{"compound": "BaCu3O4", "space_group": "P4/mmm", "method": "DFT-r2SCAN", "remark": "the magnetic order is undecided", "net magnetic moment [μB/atom]": 0.00}
{"compound": "BaThO3 (barium thorium oxide)", "space_group": "I4/mcm", "method": "DFT-r2SCAN", "formation energy [eV/atom]": -3.61}
{"compound": "Mg2BeP2", "space_group": "I-42d", "method": "DFT-HSE06", "calculated band gap [eV]": 0.63}
{"compound": "Cs3Bi2Cl6F3", "space_group": "P-3m1", "method": "r2SCAN+rVV10", "density [g/cm³]": 4.57, "energy above competing phases [meV/atom]": 46, "cohesive energy [eV/atom]": 3.41}